formula & functional & remark & Schottky barrier height for electrons [eV] & Schottky barrier height for holes [eV] \\
\hline
L10 NbIr(101) contact to rock-salt MgO(100) & r2SCAN+rVV10 with HSE06 band edges & this method failed a lab check: a barrier's change between two metals on one substrate & 2.66 & 4.03 \\